First-principles data

TeSe (No. 5), (100) surface, film 5.6 angstroms in thickness
functional: DFT-PBE
ionization potential: 5.4 eV

bismuth sulfoiodide (BiSI) (No. 62), (010) surface, film 8.3 angstroms in thickness
functional: HSE06@PBE
ionization potential: 6.5 eV
measured: BiSI (Pnma): ionisation energy 6.1 eV (approximate; BiOI contamination observed on sample surface)

SnMg₂S₃ (No. 71), (010) surface, film 13.7 angstroms in thickness
functional: DFT-PBE
ionization potential: 4.5 eV

Si₃H, two-dimensional crystal, Br substituted for the outermost H atoms
functional: DFT-PBEsol
ionization potential: 5.3 eV

ZnHgSeTe (No. 160), (112̄0) surface, film 6.5 angstroms in thickness
functional: rSCAN
ionization potential: 5.6 eV

A-gadolinium oxide, (0001) surface, film 5.8 angstroms in thickness
functional: DFT-PBEsol
ionization potential: 5.9 eV

ZnPbO₂ (No. 11), (010) surface, film 12.9 angstroms in thickness
functional: HSE06+D3(BJ)
remark: doubtful: the cells may differ in a second way, such as a distortion that only some of them made, so their differences needn't come from the stated change
ionization potential: 5.6 eV

Al5PAs4 (Cm), (010) surface, 6.0 Å film
functional: DFT-PBEsol
ionization potential: 5.4 eV